{"compound": "pristine Mo(110) slab", "system": "band of the antisymmetric C-H stretch of CH3 bonded to Al (2 modes per cell) at the reacting site after the step AlMe2(OiPr) → AlMe(OiPr)* + Me*, 1.1 nm² supercell", "method": "GGA-PBEsol", "remark": "not checked against measurements; the product may have lower forms", "IR band intensity per simulation cell (electric field along the surface normal) [km/mol]": 0.8}
{"compound": "(2×1)-reconstructed Si(100) surface with each dimer atom capped by one Br", "system": "C atom (in CH3; bonded to 3 H, and to Si of the surface) of reacted GaMe3 (split into C2H6BrGa (with Br from the slab, with no bond to the surface) and CH3 (on Si)), coverage = 0.85/nm2", "method": "PBEsol ΔSCF on r2SCAN+rVV10 geometries", "remark": "not checked against measurements; other products may be lower", "C 1s core-level shift relative to C bonded to 3 H and Ga in gas-phase GaMe3 [eV]": -0.75}
{"compound": "Langmuir–Hinshelwood step cyclo[CH₂CHCHCHCHCHCHCH](a) + O(a) → cyclo[CCHCH₂CHCHCHCHCH](a) + OH(a) over Rh(100)", "method": "RPBE//rev-vdW-DF2", "remark": "not checked against measurements", "reaction energy at infinite separation of the adsorbed species [eV]": 0.22}
{"compound": "Br/Ge(111) at a coverage of one Br on every top-layer Ge atom", "system": "etch step (*Ge)2GeBr2 → the surface without it + GeBr2(g) (GeBr2 leaving; once the site has reacted with 1 HBr), 1.25 nm² supercell", "method": "r2SCAN+rVV10", "remark": "includes the strain of a crowded layer; so low a frequency is only rough", "lower bound on the imaginary frequency of the transition state [cm-1]": 62}
{"compound": "polar orthorhombic (Pca21) HfO2 with Sc on 3.12% of the cation sites and V on 3.12% of the cation sites", "system": "stress-free, one quasi-random Hf30ScVO64 cell", "method": "HSE06 hybrid DFT", "orientationally averaged static dielectric constant, clamped cell": 23.2, "static dielectric constant along the long a axis at fixed strain": 20.3, "clamped static relative permittivity along b": 25.0, "static k value along the polar c axis at fixed strain": 24.5}
{"compound": "Ga3AlP4", "space_group": "P-43m", "system": "I on P's site, an ordered alloy", "method": "HSE06 hybrid DFT", "r_min(I–Al), charge state q = +2 [Å]": 2.72, "displacement of I from the lattice site in charge state +2 [Å]": 0.01, "r_min(I–Al), charge state q = +1 [Å]": 2.69, "displacement of I from the lattice site in charge state +1 [Å]": 0.00, "r_min(I–Al), charge state q = 0 [Å]": 2.67, "displacement of I from the lattice site in charge state 0 [Å]": 0.10}
{"compound": "interstitial Ca atom in borosilicate glass with a B:Si ratio of 4:15", "system": "mean over the most stable site of each cell", "method": "PBEsol on r2SCAN geometries", "remark": "not checked against measurements; the glass is a bond-switching model", "charge-state transition level (+2/0) referenced to the VBM [eV]": 3.07}
{"compound": "adsorbate-free NiAl(110)", "system": "ordered monolayer of the phosphonic acid C8H19O3P (R-PO(OH)2 → RPO3H* + ½ H2, R = octyl), packing density 4.33 molecules/nm², 1 per supercell", "method": "BEEF-vdW on rev-vdW-DF2 geometries", "remark": "not checked against measurements", "SAM formation energy per molecule vs the unfunctionalized surface and gas-phase precursor (negative if exothermic) [eV]": -2.62, "work function Φ of the uncoated substrate [eV]": 4.93}
{"compound": "ruthenium aluminide", "space_group": "Pm-3m", "system": "randomly distributed Pd_Ru substitutional defects, 6% of Ru sites, equivalent to 2.8 per 100 total lattice sites, no thermal vibrations, isotropic average", "method": "LDA + Kubo-Greenwood on PBEsol geometries", "electrical resistivity in the T → 0 limit [uOhm cm]": 5.9, "ρ_res/c (c = defect concentration) [μΩ cm per % of sites]": 2.1}
{"compound": "pristine (111) facet of Au", "system": "ordered monolayer of the sulfonic acid C8H18O3S (R-SO3H → RSO3* + ½ H2, R = octyl), packing density 4.58 molecules/nm², 1 per supercell", "method": "rev-vdW-DF2", "remark": "without the herringbone reconstruction", "count of tail torsion angles in the gauche state [per cell]": 0, "mean count of surface attachment bonds [per molecule]": 2, "average adsorbate–substrate bond length d(O–Au) [Å]": 2.31}
{"compound": "B at the Σ11 (113)[1-10] symmetric tilt grain boundary in bcc W", "system": "1.0 solute atoms per nm²", "method": "RPBE", "remark": "the same calculation in r2SCAN missed its lab check", "minimum segregation energy over all sites, relative to the most stable bulk W site (negative if bound) [eV]": -4.12}
{"compound": "Nb6 cluster adsorbed on monolayer WS₂", "system": "lowest-energy structure found, unreacted with the surface", "method": "HSE06+D3(BJ)//r2SCAN+rVV10", "remark": "the same calculation in r2SCAN+rVV10 missed its lab check; the intact adatom is only metastable", "energy per atom to break the cluster up completely into isolated adatoms on the surface [eV]": 2.24}